O dangling bond (backed by one Ge) with F in place of the O near the interface of GeO2 on Ge(001) (model 2), z = 4.3 Å into amorphous GeO₂, with z = 0 at interface 2
functional: HISS
remark: one site in one model; not checked against measurements
passivation reaction energy (negative if exothermic) exchanging atoms with F₂ molecules and O₂ molecules at a Fermi level at mid-gap of Ge: -2.48 eV